Simulation summary

reaction MoOCl4(g) + CO(g) → Mo(s) + CO2(g) + 2 Cl2(g) by r2SCAN+rVV10//rev-vdW-DF2 (remark: this method missed its lab check, putting depositions too far uphill) => ΔE_elec of reaction 3.79 eV, reaction free energy at 200 °C with each gas at 1 bar 3.31 eV, reaction free energy at 300 °C with each gas at 1 bar 3.21 eV, reaction free energy at 400 °C with each gas at 1 bar 3.11 eV
reaction RuO₄(g) + 8/3 NH₃(g) → Ru(s) + 4/3 N₂(g) + 4 H₂O(g) by r2SCAN+rVV10//rev-vdW-DF2 (remark: this method missed its lab check, putting depositions too far uphill) => ΔE_elec of reaction -4.53 eV, reaction free energy at 200 °C with each gas at 1 bar -5.84 eV, reaction free energy at 300 °C with each gas at 1 bar -6.10 eV, reaction free energy at 400 °C with each gas at 1 bar -6.35 eV